First-principles data

one chlorine atom per cell adsorbed on Os₂Al₃-type Ru₂Al₃(110), A = 155 Å² per surface cell by PBEsol + Boltzmann transport (remark: the same calculation in r2SCAN missed its lab check on pure metals) → complement of the specularity parameter, 1 - p (0 for specular scattering) 0.509, resistivity size-effect coefficient per surface, Δρ × t, thick-film limit, average over current directions 25.19 μΩ cm nm, one surface's contribution to (ρ − ρ_0)d in a thick film with current along [11̄0] 19.33 μΩ cm nm, one surface's contribution to (ρ − ρ_0)d in a thick film with current along [001] 31.07 μΩ cm nm, diffuse scattering cross section per defect 18.1 Å², excess ρ·t over the clean surface for a normalized defect density of 1 nm⁻² 8.95 μΩ cm nm
D019 Al3Y(0001) under a thin melt-quenched SiO2 layer, layer coverage 39 nm⁻², mean over 2 configurations, surface supercell area 137 Å² by LAK + Boltzmann transport (remark: the same calculation in r2SCAN missed its lab check on pure metals; a learned potential made the layer) → complement of the specularity parameter, 1 - p (0 for specular scattering) 0.730, surface-scattering contribution to the resistivity–thickness product per surface, thick-film limit 41.88 μΩ cm nm
hcp Ru(0001) roughened by 0.5 monolayer of its own atoms on random lattice sites and then under a thin melt-quenched RuO2 layer, layer coverage 41 nm⁻², mean over 2 configurations, surface supercell area 101 Å² by PBEsol + Boltzmann transport (remark: the same calculation in r2SCAN missed its lab check; a learned potential made the layer) → complement of the specularity parameter, 1 - p (0 for specular scattering) 0.794, surface-scattering contribution to the resistivity–thickness product per surface, thick-film limit 5.71 μΩ cm nm
bcc W(100) roughened by a two-layer-high mound of about one monolayer of its own atoms, A = 161 Å² per surface cell by LAK + Boltzmann transport (remark: the same calculation in r2SCAN missed its lab check; the bare face reconstructs in this cell) → complement of the specularity parameter, 1 - p (0 for specular scattering) 0.913, surface-scattering contribution to the resistivity–thickness product per surface, thick-film limit 20.93 μΩ cm nm